formula; space group; system; theory; remark; result
orthorhombic In3Al2P3As2; Imm2; -1% biaxial strain in the (001) plane; WC; -; mean atomic volume 24.5 Å^3/atom
trigonal Bi4Sb2S3; P-3m1; -; PET-OMAD-S+D3(BJ) (machine-learned potential); without LO-TO splitting; highest Γ-point phonon frequency 228 1/cm
orthorhombic GaIn2P3 (gallium indium phosphide); Imm2; -; GGA-PBEsol; -; B0 72 GPa
tetragonal Ba4MgZn3Ge4 (barium magnesium zinc germanide); I-42m; -; r2SCAN+SOC; doubtful: it includes the strain energy of another functional's geometry; BaMgGe–BaZnGe mixing energy (P4/nmm endmembers as reference) 8.319 meV per atom